LDA run on polar orthorhombic (Pca21) HfO₂ with Al on 6.25% of the cation sites and Ta on 6.25% of the cation sites, Hf₂₈Al₂Ta₂O₆₄ SQS (one configuration), (001) film strained biaxially by -2%, collective polarization reversal, o-t-o path (remark: the same calculation in r2SCAN+rVV10 missed its lab check; real films switch at far lower fields) finished: intrinsic coercive field from the maximum slope of the switching path, forward = 29.4 MV/cm, backward-switching intrinsic Ec, from the steepest gradient of the energy–polarization path = 17.5 MV/cm
r2SCAN run on ZrO₂ (Pca2₁) doped with Ce at 12.5% of the cation sublattice, Zr₂₈Ce₄O₆₄ SQS (one configuration), (111) film strained biaxially by -2%, collective polarization reversal, anions crossing the cation planes, Pbcm-mediated (remark: the same calculation in r2SCAN+rVV10 missed its lab check; real films switch at far lower fields) finished: intrinsic coercive field from the maximum slope of the switching path, forward = 13.0 MV/cm, backward-switching intrinsic Ec, from the steepest gradient of the energy–polarization path = 12.4 MV/cm
PBEsol run on Ca and Zr co-doped wurtzite GaN (8.33% and 8.33% of cation sites, respectively), (0001) thin film, in-plane biaxial strain -2%, one Ga₄₀Ca₄Zr₄N₄₈ quasirandom supercell, homogeneous ferroelectric switching along the path through the planar h-BN-like configuration (remark: the same calculation in r2SCAN+rVV10 missed its lab check; real films switch at far lower fields) finished: intrinsic coercive field from the maximum slope of the switching path, forward = 41.5 MV/cm, backward-switching intrinsic Ec, from the steepest gradient of the energy–polarization path = 40.6 MV/cm
r2SCAN+rVV10 run on polar orthorhombic ZrO₂ (space group 29) with cation-site Lu at 6.25% and compensating O vacancies on 1.56% of the O sublattice, Zr₃₀Lu₂O₆₃ SQS (one configuration), (001) film strained biaxially by -2%, collective polarization reversal, o-t-o path (remark: this method missed its lab check; real films switch at far lower fields) finished: intrinsic coercive field from the maximum slope of the switching path, forward = 7.9 MV/cm, backward-switching intrinsic Ec, from the steepest gradient of the energy–polarization path = 7.3 MV/cm
r2SCAN run on polar orthorhombic HfO₂ (space group 29) with cation-site La at 6.25% and compensating O vacancies on 1.56% of the O sublattice, -1% biaxially strained (111) film, disorder represented by a single Hf₃₀La₂O₆₃ SQS, concerted polarization flip, polar and spacer layers exchanging roles (remark: the same calculation in r2SCAN+rVV10 missed its lab check; real films switch at far lower fields) finished: intrinsic coercive field from the maximum slope of the switching path, forward = 11.0 MV/cm, backward-switching intrinsic Ec, from the steepest gradient of the energy–polarization path = 9.2 MV/cm
LDA run on polar orthorhombic (Pca21) HfO2 with Ce on 12.5% of the cation sites, (001) film at 0% biaxial strain, one quasi-random Hf28Ce4O64 cell, uniform polarization reversal with the polar and spacer layers swapping roles (remark: the same calculation in r2SCAN+rVV10 missed its lab check; real films switch at far lower fields) finished: intrinsic coercive field from the maximum slope of the switching path, forward = 13.1 MV/cm, backward-switching intrinsic Ec, from the steepest gradient of the energy–polarization path = 11.8 MV/cm
PBEsol run on HfO₂ (Pca2₁) doped with Sn at 6.25% of the cation sublattice, Hf₃₀Sn₂O₆₄ SQS (one configuration), (111) film strained biaxially by -2%, collective polarization reversal, anions crossing the cation planes, Pbcm-mediated (remark: the same calculation in r2SCAN+rVV10 missed its lab check; real films switch at far lower fields) finished: intrinsic coercive field from the maximum slope of the switching path, forward = 19.7 MV/cm, backward-switching intrinsic Ec, from the steepest gradient of the energy–polarization path = 18.4 MV/cm